Computed values

1. bare In0.5Ga0.5As(110), F atom (bonded to Ga of the surface) of reacted SF6 (split into F3S (with no bond to the surface), F (on In), F (on As) and F (on Ga)), coverage 0.69 per nm²: HSE06 ΔSCF on r2SCAN+rVV10 geometries (remark: its lab check passed, but had no case like this; the alloy is an ordered stand-in; other products may be lower) BE(F 1s) relative to E$_{vac}$ of the surface prior to adsorption (single-line experimental calibration) 688.88 eV
2. Cl-adsorbed GaAs(110) (θ = 3.0 Cl/nm², initially adsorbate-free surface), reaction Cl(g) → Cl(surface), A = 1.35 nm² per surface cell: HSE06//r2SCAN+rVV10 (remark: r2SCAN+rVV10 missed its lab check on metals; a rebuilt layer, which a real surface needn't reach) integral reaction energy at this coverage, averaged from zero coverage -3.10 eV